* unmodified (-111) face of monoclinic-phase HfO2, etch step CF3I(g) → CF3 (on 1 Hf and 1 O) + I (on 2 Hf) (CF3I breaking its C-I bond), 1.31 nm² surface cell: r2SCAN+rVV10 (remark: not checked against measurements) activation barrier (from the adsorbed state) 1.88 eV, transition-state energy (relative to the separated reactants) 1.13 eV, reverse barrier 4.17 eV, overall barrier (largest rise from any state to a later one) 1.88 eV
* low-density amorphous structure of InGaZnO4 at 5.53 grams per cubic centimetre, O atom (bonded to 2 In, 1 Ga and 1 Zn; to 1 In, 1 Ga and 1 Zn without the defect; 2.35 Å from the defect) at interstitial H (charge -1; as H on metal; nearest metals Zn at 1.7 Å, Ga at 1.8 Å, Zn at 2.2 Å, Ga at 2.9 Å and Ga at 3.1 Å): r2SCAN meta-GGA (remark: not checked against measurements; a learned potential made the glass; usually not the lowest form at this charge; without the cell's charged background, about 0.2 eV higher per unit of positive charge; with the core hole its sign may differ) initial-state O 1s binding-energy shift (relative to its element's mean in the defect-free film) -0.24 eV, initial-state O 1s binding-energy shift (relative to the same atom without the defect) -0.31 eV
* IrSi (Pnma), free-standing (101) nanofilm (thickness 0.42 nm), 6 atomic planes, Ir termination top and bottom, bulk-truncated d12(Ir–Si) = 0.21 Å, 300 K, I ∥ [10-1]: RPBE on rescaled r2SCAN geometries (remark: not checked against measurements; partly reconstructed from the ideal cut) ballistic conductance per width (Fermi level shifted by -0.2 eV) 2.14 G₀/nm, ballistic conductance per width (Fermi level shifted by -0.1 eV) 2.18 G₀/nm, ballistic conductance per width (Fermi level shifted by +0.1 eV) 1.78 G₀/nm, ballistic conductance per width (Fermi level shifted by +0.2 eV) 2.41 G₀/nm
* clean TiN(100), reaction Ru(EtCp)(dmpd) → Ru(dmpd)* + EtCp* (Ru(EtCp)(dmpd) = (2,4-dimethylpentadienyl)(ethylcyclopentadienyl)ruthenium) at a full inhibitor layer of butanal (bound by butanal → C4H7O* + ½ H2; 5.6 per nm²), less one molecule per cell,, 1.78 nm² supercell, gas pressure 10 Pa: transition-state theory on optB88-vdW//r2SCAN+rVV10 (remark: not checked against measurements; a structure isn't fully relaxed; a surface atom is drawn up, over an unknown barrier; from a constrained structure, not a true saddle; its electronic state is in doubt; with estimated vibrations) log10 of the rate constant of the reaction from the adsorbed state in s⁻¹ (250 °C) -51.0
* SOI2⁻ + O dissociation channel of electron attachment to an isolated SO2I2 molecule: B2GP-PLYP-D3(BJ)//ωB97X-D3(BJ) (remark: not checked against measurements) thermochemical threshold energy at 0 K 1.07 eV
* disordered RuO2 layer on Ru(0001), with 3.8 OH per nm² (a model of ruthenium's native oxide), reaction Ru(tmm)(CO)3 → Ru(tmm)(CO)2* + CO (Ru(tmm)(CO)3 = tricarbonyl(trimethylenemethane)ruthenium) at a full inhibitor layer of butanethiol (bound by BuSH + OH* → C4H9S* + H2O; 3.8 per nm²), less one molecule per cell,, 1.57 nm² cell: r2SCAN+rVV10 (remark: not checked against measurements; a spectator ligand has slipped on or left its metal; an unconfirmed saddle; one patch of a glass that a learned potential made; the reference layer relaxed to a lower form) activation barrier (from the adsorbed state) 2.60 eV
* amorphous SiO2 with 4.1 OH per nm², reaction O-H* + MoO2Br2 → O-MoO2Br* + HBr, 1.45 nm² cell: rev-vdW-DF2//r2SCAN+rVV10 (remark: r2SCAN+rVV10 missed its lab check on barriers; one patch of a glass that a learned potential made; the slab has a lower form) activation barrier (from the adsorbed state) 0.97 eV, transition-state energy (relative to the separated reactants) 0.15 eV
* amorphous In-Ga-Zn-O (In:Ga:Zn = 1:3:6), Ga atom (neighbours O at 1.85, 1.86 and 1.90 Å; nearest metal Zn at 3.08 Å; 2.06 Å from the defect) with the most spin in its sphere at an O vacancy (charge +1; the missing O was bonded to 1 In, 1 Ga and 1 Zn; nearest metals Ga at 2.1 Å, In at 2.1 Å, Zn at 2.5 Å, Zn at 3.2 Å and Ga at 3.4 Å): HSE06 on r2SCAN geometries (remark: a learned potential made the glass; this form is never the stable one in HSE06) net s spin on the atom (in its PAW sphere) 0.132 electrons, net p spin on the atom (in its PAW sphere) 0.108 electrons, net d spin on the atom (in its PAW sphere) 0.004 electrons